Calculated properties

Calculations on C10H24GaN3 (space group P-1) with r2SCAN+rVV10 yield a hole mass (at 14° from [01−1]) of 7.1 m_e and a hole mass (at 23° from [1−10]) of 31 m_e.
Calculations on C₁₆H₁₄O₄ (space group P1̄) with r2SCAN+rVV10 yield a hole mass (along a) of 2.8 m_e.
Calculations on Sr2MnTeO6 (space group I4/m) with r2SCAN+U yield a hole mass (in the ab plane) of 0.76 m_e.
Calculations on PtSBr₂ (space group P1̄) with r2SCAN+rVV10 yield a hole mass (at 32° from [111]) of 0.72 m_e, a hole mass (at 9° from [11−1]) of 2.4 m_e and a hole mass (at 21° from [1−10]) of 4.8 m_e.
With r2SCAN+rVV10, we obtain for KTl₂GaCl₆ (space group P3̄m1) a hole mass (in the ab plane) of 1.4 m_e.
With r2SCAN+rVV10, we obtain for AgAsS2 (space group P21/c) a hole mass (along b) of 0.44 m_e, a hole mass (along c) of 0.99 m_e and a hole mass (normal to the bc plane) of 4.2 m_e.
Calculations on CsF·2H₂O (space group Pmc2₁) with r2SCAN+rVV10 yield a hole mass (along c) of 6.2 m_e, a hole mass (along a) of 20 m_e and a hole mass (along b) of 27 m_e.
Calculations on CdGaSbSe (space group R3m) with r2SCAN+rVV10 yield a hole mass (in the ab plane) of 0.24 m_e and a hole mass (along c) of 1.7 m_e.
With r2SCAN, we obtain for Rb₂B₄O₅(OH)₄·H₂O (space group P1̄) a hole mass (at 7° from [011]) of 20 m_e, a hole mass (at 9° from [11−1]) of 38 m_e and a hole mass (at 21° from [1−11]) of 50 m_e.
With r2SCAN+rVV10, we obtain for LiIn₅Cl₆ (space group C2/m) a hole mass (along b) of 0.29 m_e, a hole mass (at 14° from [10−1]) of 0.56 m_e and a hole mass (at 22° from the normal to the ab plane) of 1.1 m_e.
Calculations on α-copper(I) tetrachloroaluminate with r2SCAN yield a hole mass (in the ab plane) of 14 m_e and a hole mass (along c) of 8.0 m_e.
With r2SCAN, we obtain for KRhF5 (space group Imma) a hole mass (along a) of 2.8 m_e and a hole mass (along b) of 24 m_e.
Calculations on RbBeAsO₄ (space group Pna2₁) with r2SCAN yield a hole mass (along a) of 2.3 m_e, a hole mass (along b) of 3.4 m_e and a hole mass (along c) of 13 m_e.
With r2SCAN, we obtain for B-type Sc2O3 (space group C2/m) a hole mass (at 10° from a) of 1.5 m_e, a hole mass (along b) of 1.8 m_e and a hole mass (at 10° from the normal to the ab plane) of 3.9 m_e.
Calculations on PbTiF₆ (space group R3̄m) with r2SCAN yield a hole mass (in the ab plane) of 8.7 m_e and a hole mass (along c) of 0.92 m_e.
Calculations on C₁₀H₁₆N₂S₂ (space group C2/c) with r2SCAN+rVV10 yield a hole mass (at 10° from the normal to the bc plane) of 4.0 m_e, a hole mass (along b) of 17 m_e and a hole mass (at 10° from c) of 31 m_e.